Simulation summary

TaVMoIr (F-43m) was studied in DFT-r2SCAN, where its nearest-neighbour Ta–Ir distance equals 2.70 Å, its nearest-neighbour Ta–Mo distance equals 2.70 Å and its nearest-neighbour V–Mo distance equals 2.70 Å. Within DFT-r2SCAN, Ba3Ta2N5F2 (I4/mmm) is found to have a nearest-neighbour Ta–N distance of 1.95 Å, a nearest-neighbour Ba–F distance of 2.73 Å and a nearest-neighbour Ba–N distance of 2.78 Å.